{"formula": "Mg₆AuBi₂", "sg": "P6̄2m", "xc": "r2SCAN+SOC", "DOS near E_F (about ±0.2 eV) [states/eV per atom]": 0.165}